Y2ScAlN4 (space group I-4m2)
functional: r2SCAN meta-GGA
strong-absorption onset (α = 10 μm⁻¹): 1.923 eV
optical reflectance for 589 nm light: 27.03 %
index of refraction at 589 nm: 3.058
absorption index k at 589 nm: 0.542
index of refraction at 193 nm: 2.367
absorption index k at 193 nm: 1.381

Ag2Zn2AlGaSe6 (space group P1), -4.5% uniaxial strain along [010], other dimensions held
functional: HISS
calculated electronic band gap: 1.82 eV

Pb6SiO8 (space group F-43m)
functional: WC
remark: doubtful: it includes the strain energy of another functional's geometry
heat of formation: -1.38 eV atom⁻¹

ScCr2AlO6 (space group R3)
functional: HSE06 hybrid DFT
Voigt–Reuss–Hill shear modulus: 120.8 GPa
Young's modulus (Voigt–Reuss–Hill average): 308.6 GPa
elastic stiffness coefficient c11: 396.1 GPa
elastic stiffness coefficient c12: 169.6 GPa
elastic stiffness coefficient c13: 147.9 GPa
elastic stiffness coefficient c33: 355.8 GPa

MnTe2 (space group R-3m)
functional: rev-vdW-DF2
lattice parameter a: 3.766 Å
cell parameter along the c axis: 37.07 Å
density ρ: 6.786 g/cm3
mean nearest-neighbor separation: 2.664 Å
d_min(Mn–first shell): 2.660 Å
largest Mn–ligand distance in the first coordination shell: 2.672 Å
expt.: MnTe2 (Pa-3): density 6.15 g/cm³ (from lattice constant)

NaBeAs (space group P63/mmc), +1% biaxial strain in the (10-10) plane
functional: r2SCAN meta-GGA
cell parameter along the c axis: 8.977 Å
density ρ: 3.117 g/cm3
mean nearest-neighbor separation: 2.512 Å
d_min(As–first shell): 2.201 Å
largest As–ligand distance in the first coordination shell: 2.215 Å
(10-10) out-of-plane strain: -0.258 %
expt.: unstrained NaBeAs (Ni2In type, P63/mmc): a = 3.82, c = 8.948 Å (X-ray diffraction), density 3.16 g/cm³ (directly measured density)

MgAsP (space group Pna2_1)
functional: r2SCAN meta-GGA
cell volume per atom: 25.0 Å³/atom

TiCrIrZn (space group F-43m), -1% uniaxial strain along [001]
functional: WC
magnetic moment per atom: 0.73 Bohr magnetons per atom

MnAlGe (space group Pmmn), spins up-down-up-down
functional: HISS
density of states N(E) averaged over approximately EF ± 0.4 eV: 0.298 states/eV per atom
highest spin moment of any atom: 3.589 μ_B
expt.: MnAlGe (Cu2Sb type, P4/nmm): ordered moment 1.7 μB (for Mn, M(I) site)

CuGeOS (space group P4/nmm)
functional: TM
density of states N(E) averaged over approximately EF ± 0.2 eV: 0.344 states/eV per atom

SnTe2 (space group P63mc)
functional: r2SCAN+rVV10
density ρ: 6.492 g/cm3
mean nearest-neighbor separation: 2.969 Å
lattice parameter a: 4.159 Å
cell parameter along the c axis: 12.77 Å
mean Sn-site bond distance (CN = 6): 2.971 Å

C17H22B10 (space group P-1)
functional: DFT-LDA
remark: doubtful
electron effective mass: 5.56 m₀